GaAlSe3 (#36)
functional: BEEF-vdW
remark: doubtful: it relaxed to a cell whose proportions differ from the given one's by over 8%
effective mass of electrons: 0.21 mₑ

ZrS2O6 (#164)
functional: LDA
effective mass of electrons: 0.90 mₑ

Pb3ZnS4 (#166)
functional: r2SCAN
effective mass of electrons: 0.28 mₑ

KScHfTiO6 (F-43m)
functional: LDA
effective mass of electrons: 0.65 mₑ

Al2PSb (#122)
functional: r2SCAN
remark: doubtful
effective mass of electrons: 0.33 mₑ

CsCdAs3O6 (#146)
functional: mBJ
effective mass of electrons: 1.03 mₑ

Zn3Al3Si2TaO14 (P321)
functional: r²SCAN-L
effective mass of electrons: 0.46 mₑ

HgInTeI (#156), biaxial ε∥ = +1.6%, (0001) plane
functional: MGGAC
effective mass of electrons: 0.19 mₑ

MgPb4S4Se (R3m)
functional: r2SCAN
effective mass of electrons: 0.27 mₑ

monoclinic silver(I) carbonate, [100] axis strained by +1.5%, remaining dimensions unchanged
functional: BEEF-vdW
effective mass of electrons: 0.70 mₑ

LiLu2NbO6 (#14), biaxial ε∥ = -1.6%, (010) plane
functional: r2SCAN
effective mass of electrons: 1.24 mₑ

C14H14N4O4 (#2), P = 1 GPa
functional: TASK
remark: doubtful
effective mass of electrons: 3.02 mₑ

LaBi2O4Cl (P4/mmm), +0.5% biaxial strain in the (001) plane
functional: vdW-DF-C09
effective mass of electrons: 0.27 mₑ

CsRb3S2 (#115)
functional: r2SCAN
effective mass of electrons: 0.36 mₑ

Al2IBr (#12)
functional: rev-vdW-DF2
effective mass of electrons: 0.51 mₑ

KCdGeO3F (#187), keeping the KSrGeO3F lattice
functional: vdW-DF
effective mass of electrons: 0.29 mₑ

MgLaLuO4 (#39)
functional: r2SCAN
effective mass of electrons: 1.24 mₑ

sulfur(IV) oxide (SO2) (#41), P = 2 GPa
functional: r2SCAN
effective mass of electrons: 2.15 mₑ

CaIn2SrCl6 (#146)
functional: MS2
effective mass of electrons: 0.83 mₑ

tin(IV) sulfide (SnS2) (#227), applied [001]–[110] shear of +1.2%
functional: HLE16
effective mass of electrons: 0.61 mₑ

C10H6Ga2F4N4 (C2/m), +3% uniaxial strain along [001]
functional: r²SCAN+rVV10
remark: doubtful
effective mass of electrons: 3.69 mₑ

SnBr2 (Pnma), +1.5% uniaxial strain along [001]
functional: LDA
effective mass of electrons: 0.45 mₑ

Mg2CdZn4O7 (#160), -1.5% strain applied along the [0001] axis
functional: PBEsol
effective mass of electrons: 0.16 mₑ

C6H16Al2Cl4N2 (P-1)
functional: rev-vdW-DF2
effective mass of electrons: 1.04 mₑ

33R-carborundum, P = 12 GPa
functional: PBEsol
effective mass of electrons: 0.47 mₑ
observed: SiC (phase not stated) at ambient pressure: electron mass 0.6 m_e (mean value)

Cd6SSeTe4 (Cm)
functional: r2SCAN
effective mass of electrons: 0.13 mₑ

BiFe2F9 (#150)
functional: optB88-vdW
remark: not the ground state; doubtful
effective mass of electrons: 5.69 mₑ

Zr2PtS6 (#164)
functional: r²SCAN+D3(BJ)
effective mass of electrons: 0.63 mₑ

barium chromate(VI) (BaCrO4) (#88)
functional: PBEsol
effective mass of electrons: 3.48 mₑ

Ac2SeTeF2 (P-3m1)
functional: TASK
effective mass of electrons: 0.36 mₑ

Li7TaO6 (#146)
functional: PBEsol
remark: doubtful
effective mass of electrons: 2.39 mₑ

ZrTeFI (#160), keeping the ZrTeHI lattice
functional: r²SCAN+D3(BJ)
effective mass of electrons: 0.49 mₑ